DFT results

crystal & case & functional & remark & ΔE$_{seg}$ (reference: most stable solute site in bulk Rh, negative = segregation favored) [eV] \\
\hline
S diffusion along the Σ9 (114)[1-10] symmetric tilt grain boundary in fcc Rh & - & DFT-PBEsol & the same calculation in r2SCAN missed its lab check & -0.95 \\
interfacial diffusion of Pt at the Rh(111)/α-Al$_2$O$_3$(0001) coincidence interface with Al termination & periodic interface cell with 3:1 surface cells, 30° between the lattices, Al$_2$O$_3$ strain -2.2% × -2.2% & DFT-r2SCAN & this method missed its lab check; an idealized interface; the cell's two interfaces act on each other across the thin layer & 0.02 \\
Cl diffusion along the coincidence interface of Rh(111) with two sheets of graphene & graphene strained by -1.6% and -1.6% to fit a 13:16 surface-cell match at 13.9° rotation & RPBE+D4 & the same calculation in r2SCAN missed its lab check; an idealized interface; its electronic state is unsure; its dispersion energy is unsure & -2.91 \\
S diffusion along the coincidence-site-lattice interface between Rh(111) and Ta-terminated WC-structured TaN(0001) & periodic interface cell with 16:13 surface cells, 13.9° between the lattices, TaN strain 1.5% × 1.5% & DFT-r2SCAN & this method missed its lab check; an idealized interface; may depend on the cell's width & -0.69 \\